gaseous Pb(OH)⁻ (triplet, anion of: hydroxolead) was studied in r2SCAN-D4//ωB97X-D3(BJ) (remark: the singlet is spin-contaminated, so the true gap is probably about twice this), where its relative electronic energy of the singlet (triplet = 0) equals 0.19 eV. wurtzite-type Al0.75Sc0.25N containing Hf at 6.25% of cation sites and charge-balancing cation vacancies at 2.08% of cation sites (stress-free, one quasi-random Al32Sc12Hf3N48 cell, uniform polarization reversal through the layered hexagonal structure) was studied in r²SCAN (remark: the same calculation in r2SCAN+rVV10 missed its lab check; real films switch at far lower fields), where its intrinsic E_c from the steepest slope of the path (forward) equals 14.1 MV/cm and its intrinsic coercive field from the maximum slope of the switching path, backward equals 13.1 MV/cm. Within PBE0-D3(BJ)//ωB97X-D3(BJ), the ionizing collision of an electron with a free MoOClI molecule producing MoOCl + I⁺ + 2e (remark: not checked against measurements; includes a large, rough spin-orbit shift) is found to have a thermochemical threshold at 0 K of 13.46 eV. Si on Zn's site with added H (charge +3; 2.3 Å into the amorphous InGaZn4O7 from the interface; nearest its centre are O at 1.6 Å, Zn at 1.9 Å and Zn at 2.1 Å) in a stack of amorphous Al2O3/amorphous InGaZn4O7 heterostructure was studied in PBEsol on HSE06 geometries (remark: atoms' shifts narrowly missed their lab check; one small model of the interface; includes a wider rearrangement of the stack), where its initial-state O 1s binding energy shift due to the defect, for a single atom 2.6 Å from the defect centre equals 0.77 eV, its initial-state O 1s binding energy shift due to the defect, for a single atom 2.8 Å from the defect centre equals 0.19 eV, its initial-state O 1s binding energy shift due to the defect, for a single atom 2.9 Å from the defect centre equals 0.84 eV, its initial-state Zn 2p binding energy shift due to the defect, for a single atom 3.3 Å from the defect centre equals 0.68 eV, its initial-state Zn 2p binding energy shift due to the defect, for a single atom 3.5 Å from the defect centre equals 1.21 eV and its initial-state O 1s binding energy shift due to the defect, for a single atom 3.6 Å from the defect centre equals 1.29 eV. An ordered monolayer of the alcohol C10H5F17O (R-OH → RO* + H*, R = 1H,1H,2H,2H-perfluorodecyl, H* on a surface anion) on WO3(001) (monoclinic, clean surface) was studied in rev-vdW-DF2 (remark: this kind of calculation missed its lab check; at one density or more, protons moved, so the layer isn't quite the equation's product), where its most favorable packing density by energy per molecule (1.84 or 3.69) equals 3.69 molecules/nm². Within ωB97M-V//ωB97X-D3(BJ), the gas-phase oxidative addition Ir(Me-amd)(CO)2 + H2 → IrH2(Me-amd)(CO)2 (Me-amd: N,N'-dimethylacetamidinate) (remark: this method missed its lab check on activation energies) is found to have a singlet TS enthalpy relative to isolated reactants (T = 298 K) of 71.8 kJ/mol. Within r²SCAN, a regular Hf-O bond near the interface of HfO2/nitrided SiO2 on Si(001) (1.1 Å into the amorphous SiO2 from interface 2, the first interface of SiO2 with HfO2, total charge 0, reaction: Hf-O + H2O → Hf-OH + H-O) (remark: one path at one site in one model; no saddle lies above both ends; not checked against measurements) is found to have a transition-state energy relative to the isolated neutral site and gas-phase H2O of 1.72 eV. Within transition-state theory on r2SCAN+rVV10, the reaction [C5H7N2]* + Ru(tmm)(CO)3 → [C5H7N2]Ru(tmm)(CO)2* + CO (Ru(tmm)(CO)3 = tricarbonyl(trimethylenemethane)ruthenium) at a full inhibitor layer of 1,3-dimethylimidazol-2-ylidene (bound by IMe → C5H7N2* + ½ H2; 3.8 per nm²), less one molecule per cell, on bare Ru(0001) (1.57 nm² cell, gas at 10 Pa) (remark: not checked against measurements; from a constrained structure, not a true saddle; the top may be a constrained point on the way into the layer; with estimated vibrations) is found to have a log10(A / s⁻¹) for the reaction from the adsorbed state at 250 °C of 12.5 and a log k (base 10, k in s⁻¹) for the surface reaction from the adsorbed state at 250 °C of -1.7. Within transition-state theory on rev-vdW-DF2//r2SCAN+rVV10 (no better than guessing on published processes), the initial uptake of (benzene)(1,3-cyclohexadiene)ruthenium after the inhibitor bis(dimethylamino)dimethylsilane (100 Pa; a full layer wherever it stays) on bare TiN(100) versus amorphous Si3N4 with 4.3 NH2 and 4.3 NH per nm² (precursor at 10 Pa) (remark: this method missed its lab check on sticking probabilities; first steps on ideal surfaces, not a film's selectivity; one patch of a glass that a learned potential made; the limits are for a further step that takes 1 s or no time; the slab has a lower form; this approach missed its lab check on selectivity; uptake on Si3N4 may be too low; uptake on TiN(100) is rough) is found to have a log₁₀ of uptake rate on TiN(100) over Si3N4 (lower limit, 150 °C) of 16.0, a log₁₀ of uptake rate on TiN(100) over Si3N4 (lower limit, 250 °C) of 13.8, a log₁₀ of uptake rate on TiN(100) over Si3N4 (lower limit, 350 °C) of 12.1, a log10(r_TiN(100)/r_Si3N4) upper bound (150 °C) of 21.7, a log10(r_TiN(100)/r_Si3N4) upper bound (250 °C) of 21.2 and a log10(r_TiN(100)/r_Si3N4) upper bound (350 °C) of 19.5. the H3PO4-facilitated reaction of water with SiH(SiH3)2-SiH3 (a silicon cluster model) that breaks the Si–Si bond in aqueous solution (3 further explicit waters, etchant at 1 mol/L, associative path) was studied in ωB97M-V/C-PCM//B3LYP-D4 (remark: this method missed its lab check; in ωB97M-V/SMD it lies below a neighboring minimum, so is no barrier from that side), where its first transition-state Gibbs energy referenced to infinitely separated reactants (silicon–oxygen bond formation and 2 hydrogen transfers, 25 °C) equals 146.4 kJ/mol. Mo4 adsorbed on the α-cristobalite SiO2(101) surface with 4.9 Si-H groups per nm² (lowest form found, unreacted with the surface) was studied in r2SCAN+rVV10 (remark: this method missed its lab check; rests on an intact structure that is metastable against reacting with the surface; the heaped form may be barely stable, or a saddle), where its E_b/n relative to isolated adatoms (positive = attractive) equals 2.12 eV, its adatom detachment energy (one atom, final state an isolated adatom) equals 4.16 eV, its formation energy per atom with respect to bulk metal equals 3.63 eV, its E_bind per atom, free-atom reference (positive = stable) equals 2.36 eV and its E_frag (2 + 2 atoms, fragments adsorbed) equals 3.39 eV. SrNi2Sb2 (space group I4/mmm) (r2SCAN structure) was studied in r²SCAN, where its ballistic-limit conductance per cross-sectional area, current crossing the (001) plane equals 0.553 ×10¹⁵ S/m², its ballistic-limit conductance per cross-sectional area, current crossing the (100) plane equals 0.495 ×10¹⁵ S/m², its ballistic-limit conductance per cross-sectional area, current crossing the (110) plane equals 0.484 ×10¹⁵ S/m², its ballistic-limit conductance per cross-sectional area, current crossing the (101) plane equals 0.512 ×10¹⁵ S/m² and its ballistic-limit conductance per cross-sectional area, current crossing the (111) plane equals 0.497 ×10¹⁵ S/m². Within rev-vdW-DF2 on r2SCAN+rVV10 geometries, one Zr atom on a suspended graphene membrane with a four-atom pore made by removing one C and the three atoms bonded to it (remark: not checked against measurements; leaving the opening costs more) is found to have an energy barrier for passing through the monolayer from the landing site of 0.25 eV. Within r2SCAN on HSE06 geometries, Al on Ti's site in tetragonal SrTiO3 (space group I4/mcm) (charge +1, spin 1, about C1 symmetry, nucleus: O with 1 Al at 1.94 Å, 1 Ti at 2.15 Å and 3 Sr at 2.75 to 2.82 Å, with the most spin, mean of 2 alike) (remark: some of the distortion may be the host's own) is found to have a ¹⁷O nuclear quadrupole coupling e²Qq/h of -9.70 MHz and a site spin magnetisation (Voronoi-cell integration) of 0.566 electrons. Within PBEsol, Al-doped tetragonal ZrO2 (P42/nmc, 6.25% cation substitution, 1.56% of O sites vacant for charge compensation) with dopants sequentially filling adjacent cation planes perpendicular to the b axis of the polar phase (stress-free, Zr30Al2O63 cell) (remark: not checked against measurements) is found to have a short lattice constant of the pseudocubic cell of 5.062 Å, a middle pseudocubic lattice parameter of 5.073 Å and a length of the longest pseudocubic cell edge of 5.096 Å. charge-compensated Gd/Ge co-doped polar orthorhombic ZrO2 (Pca2_1) with Gd on 12.5% and Ge on 6.25% of cation sites and vacancies on 3.12% of O sites (stress-free, one quasi-random Zr26Gd4Ge2O62 cell) was studied in HSE06 (remark: not checked against measurements; the polar phase is strongly distorted), where its Hill bulk modulus, B_H equals 174 GPa and its shear modulus (Voigt–Reuss–Hill average) equals 80 GPa.